DFT results

r²SCAN gives CdTe (cadmium telluride) (under biaxial strain of -2% in the (111) plane) a total energy per atom referenced to zero strain of 7.017 meV per atom and an avg. in-plane stress (+ = tension) of -1.492 GPa.

PET-OMAD-S+D3(BJ) (machine-learned potential) predicts that GaBAs2 (P3m1) (+1.2% biaxial strain in the (0001) plane) has a total energy per atom referenced to zero strain of 3.281 meV per atom and an avg. in-plane stress (+ = tension) of 2.421 GPa.

PET-OMat-S (machine-learned potential) predicts that Ti3Mn2Fe (P4/mmm) (+1.5% biaxial strain in the (001) plane) has a total energy per atom referenced to zero strain of 5.833 meV per atom and an avg. in-plane stress (+ = tension) of 4.593 GPa.

PET-OMat-S+D3(BJ) (machine-learned potential) predicts that Ga2Al2BP5 (#160) (under biaxial strain of +0.5% in the (10-10) plane) has a total energy per atom referenced to zero strain of 0.548 meV per atom and an avg. in-plane stress (+ = tension) of 0.968 GPa.

Stillinger-Weber (force field) gives Zn2STe (P3m1) (-1.2% biaxial strain in the (11-20) plane) a total energy per atom referenced to zero strain of 3.224 meV per atom and an avg. in-plane stress (+ = tension) of -1.793 GPa.

PBEsol gives ordered Cs0.25Rb0.75HSe (#1) (uniaxial strain ∥ [100]: -1%) a total energy per atom referenced to zero strain of 0.267 meV per atom and a longitudinal stress in uniaxial tension (+) or compression (−) of -0.301 GPa.

PBEsol gives Cd4HgS4Te (Imm2) (-2% biaxial strain in the (001) plane) a total energy per atom referenced to zero strain of 3.169 meV per atom and an avg. in-plane stress (+ = tension) of -0.967 GPa.

r²SCAN predicts that CaFe2O4-type strontium indate (under biaxial strain of -1.6% in the (001) plane) has a total energy per atom referenced to zero strain of 5.655 meV per atom and an avg. in-plane stress (+ = tension) of -4.371 GPa.

r²SCAN gives InGaAl4P2As4 (#8) (under biaxial strain of +3% in the (100) plane) a total energy per atom referenced to zero strain of 20.75 meV per atom and an avg. in-plane stress (+ = tension) of 4.629 GPa.

PBEsol predicts that Ba4SrAu2S7O (#8) (+3% biaxial strain in (100), no Poisson relaxation) has a total energy per atom referenced to zero strain of 10.89 meV per atom and an avg. in-plane stress (+ = tension) of 2.083 GPa.

bond-order (force field) predicts that ZnTe (zinc telluride) (#181) (under biaxial strain of -1.2% in the (11-20) plane) (remark: doubtful: it relaxed to a cell whose proportions differ from the given one's by over 8%) has a total energy per atom referenced to zero strain of 2.341 meV per atom and an avg. in-plane stress (+ = tension) of -1.270 GPa.

r²SCAN predicts that ordered Mg0.5Zn0.5S0.25Se0.75 (#156) (uniaxial strain ∥ [11-20]: +2%) has a total energy per atom referenced to zero strain of 1.760 meV per atom and a longitudinal stress in uniaxial tension (+) or compression (−) of 1.178 GPa.

PET-OMAD-S+D3(BJ) (machine-learned potential) gives K4ZnSb2 (#166) (under biaxial strain of +2% in the (10-10) plane) a total energy per atom referenced to zero strain of 2.733 meV per atom and an avg. in-plane stress (+ = tension) of 0.579 GPa.

SCAN+rVV10 predicts that ZnO (zinc oxide) (+4.5% [0001]/[1-100] shear strain) has a total energy per atom referenced to zero strain of 2.448 meV per atom and a shear stress component of 1.628 GPa.

BEEF-vdW gives ordered Mg0.8Hg0.2S0.4Se0.6 (#160) (+2.4% [11-20]/[0001] shear strain) a total energy per atom referenced to zero strain of 0.680 meV per atom and a shear stress component of 0.346 GPa.

MACE-MPA-0 (machine-learned potential) predicts that CaF2-type iron disilicide (under biaxial strain of +0.5% in the (111) plane) has a total energy per atom referenced to zero strain of 0.414 meV per atom and an avg. in-plane stress (+ = tension) of 1.021 GPa.

SevenNet-0+D3(BJ) (machine-learned potential) predicts that Bi3SbS3Te3 (Pm) (-0.8% uniaxial strain along [010]) has a total energy per atom referenced to zero strain of 0.198 meV per atom and a longitudinal stress in uniaxial tension (+) or compression (−) of -0.278 GPa.

CHGNet 0.3.0 (machine-learned potential) gives L21 MnCo2Al (under biaxial strain of +1.2% in the (111) plane) a total energy per atom referenced to zero strain of 2.778 meV per atom and an avg. in-plane stress (+ = tension) of 3.294 GPa.

r2SCAN+rVV10 gives ordered Sc0.25Ga0.25Al0.5N (#111) (under biaxial strain of +0.5% in the (001) plane) a total energy per atom referenced to zero strain of 0.347 meV per atom and an avg. in-plane stress (+ = tension) of 1.060 GPa.

SevenNet-0 (machine-learned potential) gives AlB2-type ScB2 (P6/mmm) (+3% uniaxial strain along [0001], other dimensions held) a total energy per atom referenced to zero strain of 6.090 meV per atom and a longitudinal stress in uniaxial tension (+) or compression (−) of 6.467 GPa.

r²SCAN gives In2NP (#156) (under biaxial strain of -0.75% in the (0001) plane) a total energy per atom referenced to zero strain of 1.167 meV per atom and an avg. in-plane stress (+ = tension) of -1.241 GPa.

optB88-vdW gives AgCuAl2Te4 (I-4) (+3% biaxial strain in the (100) plane) a total energy per atom referenced to zero strain of 8.634 meV per atom and an avg. in-plane stress (+ = tension) of 1.511 GPa.

PET-OMat-S (machine-learned potential) gives Sn3Pb3Si2 (#156) (+1% biaxial strain in (0001), no Poisson relaxation) a total energy per atom referenced to zero strain of 1.685 meV per atom and an avg. in-plane stress (+ = tension) of 0.775 GPa.

PBEsol gives Rb2KTlI4 (P2/m) (+1.2% uniaxial strain along [100]) a total energy per atom referenced to zero strain of 0.202 meV per atom and a longitudinal stress in uniaxial tension (+) or compression (−) of 0.121 GPa.

r2SCAN+D3(BJ) predicts that 1T-tin diselenide (+1.5% [11-20]/[1-100] shear strain) has a total energy per atom referenced to zero strain of 0.754 meV per atom and a shear stress component of 0.612 GPa.

optPBE-vdW predicts that zinc blende beryllium sulfide (under biaxial strain of -0.5% in the (111) plane) has a total energy per atom referenced to zero strain of 0.553 meV per atom and an avg. in-plane stress (+ = tension) of -1.149 GPa.

PBEsol gives MgHg2ZnTe4 (P3m1) (+1.12% shear strain between [11-20] and [0001]) a total energy per atom referenced to zero strain of 0.145 meV per atom and a shear stress component of 0.128 GPa.

r²SCAN gives MgSbSe2I (C2/m) (-1.6% uniaxial strain along [100]) a total energy per atom referenced to zero strain of 0.911 meV per atom and a longitudinal stress in uniaxial tension (+) or compression (−) of -0.648 GPa.

PET-OMat-S (machine-learned potential) predicts that ordered Ga0.25Al0.75N (#12) (-3% biaxial strain in (001), no Poisson relaxation) has a total energy per atom referenced to zero strain of 32.68 meV per atom and an avg. in-plane stress (+ = tension) of -20.78 GPa.

r²SCAN gives LiSn2I5 (C2) (+1% uniaxial strain along [100]) a total energy per atom referenced to zero strain of 0.203 meV per atom and a longitudinal stress in uniaxial tension (+) or compression (−) of 0.159 GPa.

rVV10 gives Bi3SbSe2Te4 (R3m) (-1.5% uniaxial strain along [1-100]) a total energy per atom referenced to zero strain of 1.150 meV per atom and a longitudinal stress in uniaxial tension (+) or compression (−) of -0.738 GPa.

r²SCAN predicts that Ta5Rh (#123) (under biaxial strain of -2% in the (001) plane) (remark: doubtful) has a total energy per atom referenced to zero strain of 13.18 meV per atom.